Crystal, Case, Method, Remark, Ionisation energy [eV]
ordered Hf0.5Zr0.5NBr, "freestanding sheet, εyy = +6%, other strain components zero, y in-plane and ⊥ shortest lattice vector", GGA-PBE, doubtful, 6.22